First-principles data

| Crystal | Case | Functional | Remark | Rice-Wang change in work of separation per solute atom, solute at its most stable site on either fracture surface (negative if embrittling) [eV] |
|---|---|---|---|---|
| Ru at the bcc Mo Σ9 (114)[1-10] symmetric tilt GB | area per solute atom of 0.84 nm² | RPBE | only its sign in r2SCAN was checked against measurements | 0.09 |